Simulation summary

Crystal	Space group	Case	Theory	Remark	Result
MnNi₁₄As	P4/mmm	-	r2SCAN meta-GGA	-	distance between nearest nickel atoms 2.46 angstrom; NN Mn–Ni separation 2.49 angstrom; NN Ni–As separation 2.49 angstrom
LaPd₂SnAs	P4/nmm	-	r2SCAN meta-GGA	-	wavelength of the dip in reflectivity 400 nm; reflectivity at the dip 37 %
Ca₂LaBiO₆	P2₁/c	-	r2SCAN shifted to the HSE06 gap	-	n (λ = 589 nm, E nearly ⊥ ab) 2.02; n (λ = 589 nm, E at 6° to a) 2.07; refractive index along the b axis at 589 nm 2.08
BaRu₄Ge₄	I4/m	-	r2SCAN meta-GGA	metallic, and in good metals electrons carry most of the heat	Pugh's ratio B/G 2.75; speed of longitudinal sound waves 5.03 km/s; shear-wave speed cs 2.49 km/s; average sound speed v_avg 2.79 km/s; TD 315 K; amorphous limit of the lattice thermal conductivity 0.80 W/m-K
face-centered cubic Ac	-	-	r2SCAN meta-GGA	-	mean Ac Bader volume 46.2 Å^3
Co13Zn3	Amm2	-	r2SCAN meta-GGA	-	mean Co Bader volume 11.3 Å^3; mean Zn Bader volume 11.6 Å^3
Cr₂RhIr	Pmmm	-	r2SCAN + spin-orbit coupling	-	MCA constant 5.01 MJ/m³; E_MCA 0.85 meV per magnetic atom
PbIn₂Br₆	R3	-	r2SCAN shifted to the HSE06 gap + spin-orbit coupling	-	photon energy at which the direct absorption coefficient reaches 1 μm⁻¹ 2.95 eV; computed blueshift of the absorption onset from the bandgap 0.29 eV; photon energy at which the direct absorption coefficient reaches 10 μm⁻¹ 3.84 eV; direct absorption coefficient at 589 nm 0.00 per μm; ideal solar cell efficiency for a 0.5 μm thick absorber with direct absorption only 4.7 %
C₁₅H₁₄CoN₂O₄	P1̄	-	r2SCAN+rVV10	-	electron occupation of the 2p subshell per carbon atom 2.6; occupied C 2p band center relative to the valence band maximum -5.95 eV; electron occupation of the 2p subshell per oxygen atom 4.7; occupied O 2p band center relative to the valence band maximum -4.36 eV
Zr₃C₂Bi	P6₃/mmc	-	r2SCAN meta-GGA	-	DOS-weighted average of E − EF over occupied Bi 6p states -3.63 eV
KCuNiF₆	Ima2	-	HSE06 hybrid DFT	-	computed band-gap energy 1.89 eV
FePt₃Cu₂	Cmmm	-	r2SCAN meta-GGA	-	elastic shear modulus 77.3 GPa; Young's modulus E 207 GPa; Poisson ratio (ν) 0.34; calculated density 15.6 g/cc; K 215 GPa; AU 1.0
PbAt₂	P6₃mc	-	r2SCAN+rVV10 shifted to the HSE06 gap	-	computed blueshift of the absorption onset from the bandgap 0.39 eV; photon energy at which the direct absorption coefficient reaches 10 μm⁻¹ 2.96 eV; direct absorption coefficient at 589 nm 0.086 per μm; ideal solar cell efficiency for a 0.5 μm thick absorber with direct absorption only 13.1 %
La₅Ge₃F	I4/mcm	-	r2SCAN meta-GGA	-	principal component of the electric field gradient at the fluorine site 0.52 ×10²¹ V/m²; F quadrupolar asymmetry parameter ηQ 0.00
TiSnBi	Fddd	-	r2SCAN meta-GGA	-	imaginary dielectric function ε2 (interband only) at 0.5 eV 71; imaginary dielectric function ε2 (interband only) at 0.75 eV 47; imaginary dielectric function ε2 (interband only) at 1 eV 38; imaginary dielectric function ε2 (interband only) at 1.25 eV 38; imaginary dielectric function ε2 (interband only) at 1.5 eV 32; imaginary dielectric function ε2 (interband only) at 2 eV 26
Pb13O10Br6	C2/c	-	r2SCAN shifted to the HSE06 gap	-	long-wavelength refractive index 2.24; clamped-ion dielectric permittivity ε(∞) 5.00; 589 nm refractive index 2.35; optical anisotropy Δn in the long-wavelength limit 0.045; double refraction for 589 nm light 0.046; Abbe's number 14
KNa₂YCl₆	R3	-	r2SCAN + spin-orbit coupling	-	r2SCAN band gap with spin-orbit coupling 5.88 eV
Rb2AgU2S6	C2/m	-	r2SCAN+rVV10	-	n-type DOS effective mass 5.8 m₀; effective density of states in the conduction band at 300 K 3.5e+20 cm^-3; energy offset of the next same-spin conduction band 0.00 eV; energy offset to the CBM of the other spin channel 0.96 eV; hole effective mass 1.1 m₀; valence band DOS mass 1.5 m₀
Mg₂Ni₂Al	C2/c	-	r2SCAN meta-GGA	-	Ni-3d N(EF) per eV per Ni atom 0.35; Al-3p N(EF) per eV per Al atom 0.49
CsCrI₃	Pbcn	-	r2SCAN+U+rVV10	-	average spin moment per Cr atom including induced moments 4 μB
Co2AlGe	P4/mmm	-	r2SCAN meta-GGA	-	Co local moment 0.79 μB; Al local moment -0.04 μB
NaUVO₅	C2/c	-	r2SCAN+U	-	electron occupation of the 6d subshell per uranium atom 1.6; occupied U 6d band center relative to the valence band maximum -5.35 eV; electron occupation of the 5f subshell per uranium atom 2.5; occupied U 5f band center relative to the valence band maximum -2.71 eV; electron occupation of the 3d subshell per vanadium atom 3.0; occupied V 3d band center relative to the valence band maximum -4.38 eV
Ho₂LuN₃	P3̄m1	-	r2SCAN meta-GGA	-	cell volume per atom 13.9 Å3/atom
NiCu₄Zn₄	I4/mmm	-	r2SCAN meta-GGA	-	compression modulus 137 GPa
NiRhIrPd	P4mm	-	r2SCAN meta-GGA	-	N(EF) with SOC 1.05 per eV per atom
Yb2Zr2O5Se2	I4/mmm	-	r2SCAN meta-GGA	-	cell volume per atom 17.2 Å3/atom
La₃Rh₂Zn₄	C2/m	-	r2SCAN meta-GGA	-	C_abs/V of a small sphere in water (400–700 nm) 18 μm²/μm³; C_abs/V of a small sphere in water (700–1350 nm) 5.5 μm²/μm³
Mg₂AuGe	Pmmn	-	r2SCAN meta-GGA	-	Au-5d N(EF) per eV per Au atom 0.046; Ge-4s N(EF) per eV per Ge atom 0.054; Ge-4p N(EF) per eV per Ge atom 0.33
FeIrP	F-43m	193Ir Mössbauer spectrum	r2SCAN meta-GGA	-	Ir isomer shift relative to Ir metal -0.20 mm/s
ZrRhIrSn	I4̄m2	-	r2SCAN meta-GGA	-	principal component of the electric field gradient at the tin site 6.85 ×10²¹ V/m²; Sn quadrupolar asymmetry parameter ηQ 0.00
CuGaCrSe₄	P4₁22	-	r2SCAN meta-GGA	-	NN Cu–Se separation 2.39 angstrom; NN Cr–Se separation 2.52 angstrom; NN Ga–Se separation 2.57 angstrom
MgTi₅Pt₆	Immm	-	r2SCAN meta-GGA	-	Ti-3d N(EF) per eV per Ti atom 1.04; Pt-5d N(EF) per eV per Pt atom 0.26